First-principles data

Q: What does r2SCAN+rVV10 give for Hf0.5Zr0.5O2 in the tetragonal P42/nmc structure with Pr replacing 12.5% of the cations, charge-balanced by vacancies on 3.12% of the O sites (cell and ions relaxed to zero stress, single Hf14Zr14Pr4O62 SQS cell) (remark: not checked against measurements; the tetragonal cell is distorted, and is tetragonal only on average)?
A: The shortest edge of the pseudocubic cell is 5.137 Å, the middle edge of the pseudocubic cell is 5.140 Å and the longest edge of the pseudocubic cell is 5.181 Å.

Task: estimate the r2SCAN+rVV10 result for antipolar orthorhombic (Pbca) HfO2 with La on 3.12% of the cation sites and H on 1.56% of the anion sites (stress-free, one quasi-random Hf31LaO63H cell) (remark: not checked against measurements).
Answer: shortest edge of the pseudocubic cell 5.009 Å, middle edge of the pseudocubic cell 5.066 Å and longest edge of the pseudocubic cell 5.230 Å

Task: estimate the DFT (PBEsol) result for vacancy-compensated Be-doped Pca2₁ ZrO2, Be on 3.12% of cation sites and vacancies on 1.56% of O sites (epitaxial constraint: polar phase (111), biaxial strain -2%, orientation of lowest energy for this phase, 1 SQS, Zr31BeO63) (remark: not checked against measurements).
Answer: shortest edge of the pseudocubic cell 5.019 Å, middle edge of the pseudocubic cell 5.030 Å and longest edge of the pseudocubic cell 5.214 Å

Task: estimate the r2SCAN+rVV10 result for (La, P) co-doped monoclinic HfO2 (P21/c) with 3.12% La and 3.12% P on the cation sites (cell and ions relaxed to zero stress, single Hf30LaPO64 SQS cell) (remark: not checked against measurements).
Answer: shortest edge of the pseudocubic cell 5.127 Å, middle edge of the pseudocubic cell 5.150 Å and longest edge of the pseudocubic cell 5.360 Å